Calculated properties

Calculations on the reaction N-H* + HfCp(NMe2)3 → N-Hf(C5H5)(NMe2)2* + HNMe2 (HfCp(NMe2)3 = (cyclopentadienyl)tris(dimethylamido)hafnium) at a full inhibitor layer of acetic acid (bound by AcOH + NH2* → C2H3O2* + NH3; 4.3 per nm²) on a-Si₃N₄ with 4.3 NH₂/nm² and 4.3 NH/nm² (1.16 nm² cell) with optB88-vdW//r2SCAN+rVV10 (remark: not checked against measurements; from a constrained structure, not a true saddle; its edge-sharing tetrahedra may be unusually reactive; one patch of a glass that a learned potential made; the slab has a lower form) yield an ETS relative to the separated reactants of 1.00 eV, an Ea from the adsorbed state of 2.14 eV and an increase in TS energy caused by the inhibitor, relative to the uninhibited surface, each at its best site of 1.61 eV.
With HSE06-D3(BJ)//r2SCAN+rVV10, we obtain for the reaction Mo(CO)3(cht·H)* + H2 → MoH(CO)3(cht·H)* + H* (with that H on an atom that held the fragment) on amorphous SiO2 with 4.1 OH per nm², carrying the product of O-H* + Mo(cht)(CO)3 → O-Mo(CO)3(cht·H)* (1.45 nm² cell) (remark: not checked against measurements; a lower path may exist; one patch of a glass that a learned potential made; the reference surface relaxed to a lower form; the slab has a lower form) an ETS relative to the separated reactants of 1.19 eV.
With r2SCAN+rVV10, we obtain for the reaction Hf(NEtMe)4 → Hf(NEtMe)3* + NEtMe* (Hf(NEtMe)4 = tetrakis(ethylmethylamido)hafnium) at a full inhibitor layer of acetic acid (bound by AcOH → C2H3O2* + ½ H2; 7.6 per nm²), less one molecule per cell, on bare Ru(0001) (1.57 nm² cell) (remark: not checked against measurements; from a constrained structure, not a true saddle) an ETS relative to the separated reactants of 2.86 eV, an Ea from the adsorbed state of 3.61 eV and an increase in TS energy caused by the inhibitor, relative to the uninhibited surface, each at its best site of 5.95 eV.
Calculations on the reaction [C4H10O3P]H* + HfI4 → [C4H10O3P]HfI3* + HI at a full inhibitor layer of butylphosphonic acid (bound by BuPO3H2 + OH* → PC4H10O3* + H2O; 3.3 per nm²) on amorphous HfO2 with 6.7 OH per nm² (1.19 nm² cell) with r2SCAN+rVV10 (remark: not checked against measurements; one patch of a glass that a learned potential made; the top may be a constrained point on the way into the layer) yield an ETS relative to the separated reactants of -0.39 eV.
Calculations on the reaction [C4H12NSi]* + Zr(NMe2)4 → NMe2* + [C4H12NSi]Zr(NMe2)3* (Zr(NMe2)4 = tetrakis(dimethylamido)zirconium) at a full inhibitor layer of bis(dimethylamino)dimethylsilane (bound by SiMe2(NMe2)2 → SiC4H12N* + C2H6N*; 1.3 per nm²) on bare W(110) (1.48 nm² cell) with optB88-vdW//r2SCAN+rVV10 (remark: not checked against measurements; from a constrained structure, not a true saddle) yield an ETS relative to the separated reactants of 2.15 eV and an Ea from the adsorbed state of 3.12 eV.
Calculations on the reaction [C2H3O2]* + AlMe2(OiPr) → Me* + [C2H3O2]AlMe(OiPr)* (AlMe2(OiPr) = isopropoxodimethylaluminium) at a full inhibitor layer of acetic acid (bound by AcOH + OH* → C2H3O2* + H2O; 5.4 per nm²), less one molecule per cell, on amorphous Al₂O₃ surface bearing 7.2 OH groups per nm² (1.11 nm² cell) with ωB97M-V//r2SCAN+rVV10 (remark: not checked against measurements; an unconfirmed saddle; one patch of a glass that a learned potential made; the reference layer relaxed to a lower form; the slab has a lower form) yield an ETS relative to the separated reactants of 0.28 eV and an Ea from the adsorbed state of 2.01 eV.